Simulation summary

crystal & system & method & remark & mean anion displacement relative to the cations [Å] & effective charge of an anion over its travel [e] \\
\hline
polar orthorhombic HfO2 (space group 29) with a cation-site Ce fraction of 6.25% & (111) epitaxial film, biaxial strain of -3%, alloy modelled by one Hf30Ce2O64 SQS, spatially uniform switching via a tetragonal structure & r2SCAN+rVV10 & - & 0.595 & -1.95 \\
polar Pca2₁ phase of HfO2 with 6.25 cat.% Y and 6.25 cat.% Nb & stress-free, one Hf28Y2Nb2O64 SQS, homogeneous ferroelectric reversal along the tetragonal-mediated path & r2SCAN+rVV10 & - & 0.571 & -1.96 \\
polar orthorhombic HfO2 (space group Pca2₁) & (111)-oriented layer strained biaxially by +1%, whole-crystal polarization flip by way of the tetragonal polymorph & r2SCAN+rVV10 & - & 0.555 & -1.94 \\
polar orthorhombic ZrO2 (space group 29) with a cation-site Ge fraction of 6.25% & -1% biaxially strained (111) film, disorder represented by a single Zr30Ge2O64 SQS, concerted polarization flip, polar and spacer layers exchanging roles & r2SCAN+rVV10 & - & 0.488 & -1.94 \\
polar orthorhombic ZrO2 (space group 29) with a cation-site Ti fraction of 6.25% & +2% biaxially strained (001) film, disorder represented by a single Zr30Ti2O64 SQS, concerted polarization flip, polar and spacer layers exchanging roles & r2SCAN+rVV10 & - & 0.475 & -1.88 \\
Hf0.5Zr0.5O2:Y (Pca2₁, 6.25% cation-site substitution, 1.56% of O sites vacant for charge balance) & (001) film, 0% biaxial strain, Hf15Zr15Y2O63 SQS cell, homogeneous polarization switching via Pbcm with O crossing the cation planes & r2SCAN+rVV10 & - & 0.708 & -2.02 \\
orthorhombic Pca2_1 ZrO2 with La and Ti on 6.25% and 3.12% of the cation sites and compensating V_O on 1.56% of the O sites & σ = 0, Zr29La2TiO63 SQS (one configuration), homogeneous P reversal through Pbcm, O anions traversing the metal planes & r2SCAN+rVV10 & - & 0.715 & -2.02 \\
polar Pca2₁ phase of ZrO2 with 3.12 cat.% Al and 3.12 cat.% Ta & σ = 0, Zr30AlTaO64 SQS (one configuration), homogeneous P reversal through Pbcm, O anions traversing the metal planes & r2SCAN+rVV10 & - & 0.728 & -2.02 \\
Gd- and F-doped o-Hf0.5Zr0.5O2 (Pca2₁), Gd on 6.25% of cation sites and F on 3.12% of anion sites & stress-free, one Hf15Zr15Gd2O62F2 SQS, homogeneous ferroelectric reversal along the tetragonal-mediated path & r2SCAN+rVV10 & - & 0.564 & -1.89 \\
polar orthorhombic (Pca21) ZrO2 with Ba on 3.12% of the cation sites and compensating vacancies on 1.56% of the O sites & stress-free, one quasi-random Zr31BaO63 cell, uniform polarization reversal with the polar and spacer layers swapping roles & r2SCAN+rVV10 & - & 0.532 & -1.97 \\
polar Pca2₁ phase of ZrO2 with 6.25 cat.% Lu and 6.25 cat.% Ta & σ = 0, one Zr28Lu2Ta2O64 SQS supercell, coherent polarization reversal with polar/spacer layer exchange & r2SCAN+rVV10 & - & 0.575 & -1.97 \\
polar Pca2₁ phase of ZrO2 with 3.12 cat.% In and 3.12 cat.% Nb & σ = 0, one Zr30InNbO64 SQS supercell, coherent polarization reversal with polar/spacer layer exchange & r2SCAN+rVV10 & - & 0.573 & -1.97 \\
polar orthorhombic (Pca21) Hf0.5Zr0.5O2 with Te on 12.5% of the cation sites & stress-free, one quasi-random Hf14Zr14Te4O64 cell, uniform polarization reversal with the polar and spacer layers swapping roles & r2SCAN+rVV10 & - & 0.532 & -1.77 \\
polar orthorhombic HfO2 (space group 29) with a cation-site Si fraction of 6.25% & -2% biaxially strained (001) film, disorder represented by a single Hf30Si2O64 SQS, concerted polarization flip, polar and spacer layers exchanging roles & r2SCAN+rVV10 & - & 0.508 & -1.98 \\
polar orthorhombic Hf0.5Zr0.5O2 (space group 29) with a cation-site Ce fraction of 6.25% & (001) epitaxial film, biaxial strain of -3%, alloy modelled by one Hf15Zr15Ce2O64 SQS, spatially uniform switching via a tetragonal structure & r2SCAN+rVV10 & - & 0.599 & -2.06 \\
polar Pca2₁ phase of HfO2 with 6.25 cat.% La and 3.12 cat.% Mo & stress-free, one Hf29La2MoO64 SQS, homogeneous ferroelectric reversal along the tetragonal-mediated path & r2SCAN+rVV10 & - & 0.558 & -1.95 \\
Er-substituted wurtzite AlN (8.33% cation-site substitution) & σ = 0, Al44Er4N48 SQS (one configuration), homogeneous P reversal, wurtzite → h-BN-like → inverted wurtzite & r2SCAN+rVV10 & - & 1.161 & -2.98 \\
HfO2:Bi (Pca2₁, 6.25% cation-site substitution, 1.56% of O sites vacant for charge balance) & σ = 0, one Hf30Bi2O63 SQS supercell, coherent polarization reversal with polar/spacer layer exchange & r2SCAN+rVV10 & - & 0.540 & -1.92 \\
(Mg, Ta)-codoped w-AlN with Mg on 16.7% and Ta on 8.33% of cation sites & biaxially strained (0%) (0001) film, single Al36Mg8Ta4N48 SQS, coherent polarization reversal through the layered hexagonal phase & r2SCAN+rVV10 & - & 1.161 & -3.01 \\
ZrO2:In (Pca2₁, 12.5% cation-site substitution, 3.12% of O sites vacant for charge balance) & stress-free, one Zr28In4O62 SQS, homogeneous ferroelectric reversal along the tetragonal-mediated path & r2SCAN+rVV10 & - & 0.451 & -1.97 \\
(Zn, Zr)-codoped w-GaN with Zn on 4.17% and Zr on 4.17% of cation sites & σ = 0, Ga44Zn2Zr2N48 SQS (one configuration), homogeneous P reversal, wurtzite → h-BN-like → inverted wurtzite & r2SCAN+rVV10 & - & 1.269 & -2.97 \\
wurtzite AlN with Zn on 8.33% of the cation sites and Si on 8.33% of the cation sites & (0001) film at -1% biaxial strain, one quasi-random Al40Zn4Si4N48 cell, uniform polarization reversal through the layered hexagonal structure & r2SCAN+rVV10 & - & 1.224 & -2.95 \\
polar orthorhombic (Pca21) Hf0.5Zr0.5O2 & (111) film at +3% biaxial strain, one quasi-random Hf16Zr16O64 cell, uniform polarization reversal with the polar and spacer layers swapping roles & r2SCAN+rVV10 & - & 0.492 & -1.93 \\
polar orthorhombic (Pca21) ZrO2 with Mg on 3.12% of the cation sites and compensating vacancies on 1.56% of the O sites & (111) film at 0% biaxial strain, one quasi-random Zr31MgO63 cell, uniform polarization reversal with the polar and spacer layers swapping roles & r2SCAN+rVV10 & - & 0.546 & -1.97 \\
In-substituted wurtzite AlN (8.33% of all cation sites) with neighboring c-plane cation layers filled one by one & free of stress, Al44In4N48 per cell, coherent 180° polarization switching through the hexagonal layered form & r2SCAN+rVV10 & - & 1.208 & -2.96 \\
polar orthorhombic ZrO2 (space group 29) with a cation-site Ce fraction of 9.38% & stress-free, one Zr29Ce3O64 SQS, homogeneous ferroelectric reversal along the tetragonal-mediated path & r2SCAN+rVV10 & - & 0.544 & -1.96 \\
(Mg, Ta)-codoped w-AlN with Mg on 25% and Ta on 12.5% of cation sites & σ = 0, Al30Mg12Ta6N48 SQS (one configuration), homogeneous P reversal, wurtzite → h-BN-like → inverted wurtzite & r2SCAN+rVV10 & - & 1.147 & -3.01 \\
ZrO2:Cd (Pca2₁, 3.12% cation-site substitution, 1.56% of O sites vacant for charge balance) & σ = 0, one Zr31CdO63 SQS supercell, coherent polarization reversal with polar/spacer layer exchange & r2SCAN+rVV10 & - & 0.551 & -1.97 \\
polar orthorhombic (Pca21) Hf0.5Zr0.5O2 with Cr on 6.25% of the cation sites and compensating vacancies on 1.56% of the O sites & stress-free, one quasi-random Hf15Zr15Cr2O63 cell, uniform polarization reversal through the tetragonal structure & r2SCAN+rVV10 & the tetragonal structure is distorted & 0.528 & -1.93 \\
HfO2:Ba (Pca2₁, 3.12% cation-site substitution, 1.56% of O sites vacant for charge balance) & 0% biaxially strained (111) film, disorder represented by a single Hf31BaO63 SQS, concerted polarization flip, polar and spacer layers exchanging roles & r2SCAN+rVV10 & - & 0.542 & -1.94 \\
wurtzite AlN with Mg on 25% of the cation sites and Ta on 12.5% of the cation sites & (0001) film at -1% biaxial strain, one quasi-random Al30Mg12Ta6N48 cell, uniform polarization reversal through the layered hexagonal structure & r2SCAN+rVV10 & - & 1.198 & -2.98 \\
HfO2:Ca (Pca2₁, 3.12% cation-site substitution, 1.56% of O sites vacant for charge balance) & (111) film, +3% biaxial strain, Hf31CaO63 SQS cell, homogeneous polarization switching via Pbcm with O crossing the cation planes & r2SCAN+rVV10 & - & 0.804 & -2.03 \\